Computed values

Task: estimate the r²SCAN result for InN<sub>7</sub>Y<sub>7</sub> (No. 129).
Answer: average volume per atom 15.8 Å^3/atom